| formula | system | theory | remark | IR intensity per cell with the field normal to the surface [km/mol] |
|---|---|---|---|---|
| a-SiO2 surface at a coverage of 4.1 OH/nm² | band of the O-H stretch of hydrogen-bonded OH bonded to Si (the lower in wavenumber of 2 such; one mode per cell) at the reacting site after the step O-H* + O-Ru(C5H5)* → (O)2Ru* + CpH (earlier: RuCp2 binds at O-H and loses Cp as CpH), simulation cell of 1.5 nm² | rev-vdW-DF2 | not checked against measurements; one small patch, and a learned potential made the glass; the product may have lower forms | 0.7 |